Computed values

r2SCAN predicts that Bi3ScCr2O12 [C2/c] has a quadrupole coupling size (Cr) of 6.67 MHz and a highest NQR line (Cr) of 3.73 MHz.
r2SCAN+rVV10 predicts that C9H10N2S2 [P-1] has a nearest neighbours (H–N) of 1.03 Å, a nearest neighbours (C–H) of 1.08 Å, a nearest neighbours (C–N) of 1.29 Å, a nearest neighbours (C–C) of 1.38 Å and a nearest neighbours (C–S) of 1.67 Å.
r2SCAN predicts that Al2YLa6 [C2/m] (remark: metallic, and in good metals electrons carry most of the heat) has a bulk over shear modulus of 1.86, a longitudinal sound speed of 3.19 km/s, a transverse sound speed of 1.79 km/s, a mean sound speed of 1.99 km/s, a Debye temperature of 185 K and a minimum lattice thermal conductivity of 0.37 W/(m K).
r2SCAN predicts that Mg3NiPd2In3 [P-62m] has a formation energy of -0.42 eV per atom.
r2SCAN predicts that V2FeNi [P4/mmm] has an interband ε2 (0.5 eV) of 62, an interband ε2 (0.75 eV) of 36, an interband ε2 (1 eV) of 35, an interband ε2 (1.25 eV) of 25, an interband ε2 (1.5 eV) of 24 and an interband ε2 (2 eV) of 23.
r2SCAN gives Sn3AlSr4 [Pmm2] a plasma frequency of 2.06 eV, a rms Fermi velocity of 4.47 ×10⁵ m/s, a resistivity times mean free path of 56.3 ×10⁻¹⁶ Ω m², a lowest plasma frequency of 0.55 eV, a highest plasma frequency of 3.01 eV and a resistivity times mean free path along best axis of 27.9 ×10⁻¹⁶ Ω m².
r2SCAN predicts that Cs2BrClF8 [Immm] has a formation energy of -1.66 eV per atom.
r2SCAN predicts that Ni2CaSb [R-3m] has a mean Bader charge (Ca) of 1.41 e, a mean Bader charge (Ni) of -0.47 e and a mean Bader charge (Sb) of -0.46 e.